Computed values

Antisite N on the O site in melt-quenched amorphous Al42.86N14.29O42.86 (at.%) (averaged over sites) was studied in HSE06 (remark: this method missed its lab check in oxides; a learned potential made the glass), where its unrelaxed charge transition level from E_VBM, 0 → -1 in the 0 geometry equals 3.11 eV, its vertical defect level below Ec, charge state 0 to -1 equals 1.46 eV, its unrelaxed charge transition level from E_VBM, -1 → 0 in the -1 geometry equals 0.40 eV and its vertical defect level below Ec, charge state -1 to 0 equals 4.10 eV.
Within HSE06, a substitutional Cu impurity at the Hf site in melt-quenched amorphous Hf33.33O66.67 (at.%) (averaged over sites) (remark: this method missed its lab check; a learned potential made the glass) is found to have an unrelaxed charge transition level from E_VBM, -2 → -3 in the -2 geometry of 5.05 eV, a vertical defect level below Ec, charge state -2 to -3 of 0.57 eV, an unrelaxed charge transition level from E_VBM, -3 → -2 in the -3 geometry of 1.98 eV and a vertical defect level below Ec, charge state -3 to -2 of 3.64 eV.
Co in an interstitial position in melt-quenched amorphous Ta28.57O71.43 (at.%) (averaged over sites) was studied in HSE06 (remark: this method missed its lab check; a learned potential made the glass; only 3 of 6 sites gave a value), where its unrelaxed charge transition level from E_VBM, 0 → +1 in the 0 geometry equals 3.63 eV and its vertical defect level below Ec, charge state 0 to +1 equals 1.23 eV.
Within HSE06, interstitial Cu in amorphous La2Si2O7 (mean over sites) (remark: this method missed its lab check; a learned potential made the glass; often inside a band) is found to have an unrelaxed charge transition level from E_VBM, +1 → +2 in the +1 geometry of 0.13 eV and a vertical defect level below Ec, charge state +1 to +2 of 5.70 eV.
Co on Si's site in amorphous Si3N4 (mean over sites) was studied in HSE06 (remark: this method missed its lab check in oxides; a learned potential made the glass), where its unrelaxed charge transition level from E_VBM, 0 → -1 in the 0 geometry equals 1.40 eV, its vertical defect level below Ec, charge state 0 to -1 equals 2.91 eV, its unrelaxed charge transition level from E_VBM, -1 → -2 in the -1 geometry equals 2.42 eV, its vertical defect level below Ec, charge state -1 to -2 equals 1.79 eV, its unrelaxed charge transition level from E_VBM, -2 → -1 in the -2 geometry equals 1.05 eV and its vertical defect level below Ec, charge state -2 to -1 equals 3.16 eV.
Within HSE06, Cu on Al's site in amorphous HfAl2O5 (mean over sites) (remark: this method missed its lab check; a learned potential made the glass; only 1 of 6 sites gave a value) is found to have an unrelaxed charge transition level from E_VBM, 0 → +1 in the 0 geometry of -0.20 eV and a vertical defect level below Ec, charge state 0 to +1 of 6.17 eV.
Within HSE06, a substitutional Se impurity at the Al site in melt-quenched amorphous La20Al20O60 (at.%) (averaged over sites) (remark: this method missed its lab check; a learned potential made the glass) is found to have an unrelaxed charge transition level from E_VBM, 0 → +1 in the 0 geometry of 0.65 eV and a vertical defect level below Ec, charge state 0 to +1 of 4.62 eV.